With RPBE//rev-vdW-DF2, we obtain for cyclo[C(C(C)(CH3))CHCHC(CH2)CHCH]* + O* → cyclo[C(C(C)(CH3))CHCC(CH2)CHCH]* + OH* on Ru(0001) (remark: not checked against measurements) a reaction energy for separately adsorbed reactants and products of 1.09 eV.